[hybrid DFT (HSE06)] Hf3P [Cmcm], (010) surface, 15.4 Å film: density of states within about 0.2 eV of the Fermi level = 0.636 states/eV per atom